Simulation summary

Compound  Symmetry  System  Theory  Remark  κ_L (300 K, boundary MFP 20 nm) [W m-1 K-1]  κ_L (300 K, boundary MFP 100 nm) [W m-1 K-1]  κ_L (300 K, boundary MFP 1000 nm) [W m-1 K-1]
4H-SiC  P6_3mc  P at an interstitial site, 4H, q = +3, n_def = 1×10²⁰ cm⁻³, without phonon-carrier scattering, isotropic average  r2SCAN + T-matrix and Boltzmann transport  this method missed its lab check on dopants that give free carriers; the defect's scattering is probably a little low  22.8  49.4  111